Calculated properties

formula & case & functional & r(Ti–Br) of the scissile bond [Å] & Mayer bond order for the titanium–bromine bond that undergoes cleavage in the reaction & r(B–H) of the scissile bond [Å] & Mayer bond order for the boron–hydrogen bond that undergoes cleavage in the reaction & Ti-H bond distance (bond that forms during the reaction) [Å] & Mayer bond order for the titanium–hydrogen bond established in the course of the reaction \\
\hline
the reactant complex of the gas-phase ligand exchange TiH2Br2 + BH3 → TiH3Br + BH2Br & singlet & ωB97X-D3(BJ) & 2.32 & 1.19 & 1.28 & 0.62 & 1.88 & 0.34 \\